r²SCAN+SOC run on Y3AuZn2 intermetallic (No. 164) finished: D(E) averaged from about 0.2 eV below to about 0.2 eV above EF = 0.621 states/eV per atom
r²SCAN+D3(BJ) run on V2CS2 (No. 164) finished: D(E) averaged from about 0.2 eV below to about 0.2 eV above EF = 0.313 states/eV per atom
N12 run on Zr5FePt2 intermetallic (No. 55), (100) surface plane, 10.7 Å film finished: D(E) averaged from about 0.2 eV below to about 0.2 eV above EF = 0.871 states/eV per atom
DFT-r2SCAN run on AuCu3In (Imma) finished: D(E) averaged from about 0.2 eV below to about 0.2 eV above EF = 0.279 states/eV per atom
TM run on titanium selenide (TiSe2) (No. 194), 2D form, 2 layers finished: D(E) averaged from about 0.2 eV below to about 0.2 eV above EF = 0.346 states/eV per atom
mBEEF run on SrPd2In intermetallic (No. 166), (11-20) surface plane, 11.5 Å film finished: D(E) averaged from about 0.2 eV below to about 0.2 eV above EF = 0.556 states/eV per atom
optB88-vdW run on MnIr2Al4 intermetallic (No. 166), (0001) surface plane, 6.7 Å film finished: D(E) averaged from about 0.2 eV below to about 0.2 eV above EF = 0.631 states/eV per atom, spin polarization ratio near the Fermi energy = -47.14 %, maximum spin magnetic moment on a single atom = 2.970 μB
vdW-DF2 run on Mg2Au4CuSn intermetallic (No. 166) finished: D(E) averaged from about 0.2 eV below to about 0.2 eV above EF = 0.289 states/eV per atom
DFT-HSE06 run on Ru4RhPt3 intermetallic (No. 99), (110) surface plane, 3.8 Å film finished: D(E) averaged from about 0.2 eV below to about 0.2 eV above EF = 0.897 states/eV per atom
DFT (LDA) run on titanium niobium silicide (TiNbSi4) (No. 12), (100) surface plane, 13.6 Å film finished: D(E) averaged from about 0.2 eV below to about 0.2 eV above EF = 0.584 states/eV per atom
DFT-PBEsol run on La3Pd6Zn2Al intermetallic (No. 164), (10-10) surface plane, 4.9 Å film finished: D(E) averaged from about 0.2 eV below to about 0.2 eV above EF = 0.486 states/eV per atom
DFT-r2SCAN run on Sc6AsS5(010) (No. 12), 16.5 Å film finished: D(E) averaged from about 0.2 eV below to about 0.2 eV above EF = 0.448 states/eV per atom
DFT-PBEsol run on indium gallium telluride (In2GaTe3) (No. 139), (100) surface plane, 8.6 Å film finished: D(E) averaged from about 0.2 eV below to about 0.2 eV above EF = 0.419 states/eV per atom
HISS run on Ca4Ga2N (I41/amd), (110) surface, 8.4 Å film finished: D(E) averaged from about 0.2 eV below to about 0.2 eV above EF = 0.265 states/eV per atom
DFT-HSE06 run on Ni3Sb2As2(010) (No. 14), 6.4 Å film finished: D(E) averaged from about 0.2 eV below to about 0.2 eV above EF = 0.619 states/eV per atom
DFT-HSE06 run on Zr6PdIn (I4/mmm), (100) surface, 6.6 Å film finished: D(E) averaged from about 0.2 eV below to about 0.2 eV above EF = 1.109 states/eV per atom